DFT results

When NH_ads → H_ads + N_ads on CoSi$_2$(111), Si-terminated is calculated with harmonic transition-state theory on optB88-vdW//rev-vdW-DF2 (remark: the same calculation in rev-vdW-DF2 missed its lab check on barriers), the log10 of the forward rate constant in s⁻¹ at 200 °C is -3.3, the log10 of the forward rate constant in s⁻¹ at 300 °C is -0.4 and the log10 of the forward rate constant in s⁻¹ at 400 °C is 1.6. We ran B3LYP-D4/C-PCM on the third transition state in the aqueous cleavage of the Si-C bond of Si(OH)3-C≡CH (a cluster model of a low-k film, as made or after a plasma) by F⁻ (3 further explicit waters, etchant at 1 mol/L, associative path; at this point: 2 H transfers) and found that its Si–C distance to the leaving group is 3.786 Å and its magnitude of the imaginary wavenumber is 674 cm⁻¹. We ran PBEsol ΔSCF on r²SCAN geometries on the F-vacancy pair (F$_{O}$–V$_{Si}$) in quartz (SiO$_2$) (P3$_2$21, no. 154) (charge +1, atom: F with 1 Si at 1.58 Å, part of the defect) (remark: such values missed their lab check, which had only other elements; an unsure alignment) and found that its F 1s BE shift referenced to the fluorine-on-oxygen defect with charge +1 is -3.43 eV. We ran r²SCAN on an interstitial La atom in organosilicate glass (SiCOH) with CH3:Si = 1:1 (E$_F$ = (E$_{VBM}$ + E$_{CBM}$)/2) (remark: not checked against measurements; the glass is a bond-switching model; a higher charge may be more stable) and found that its most stable charge state is 1 e.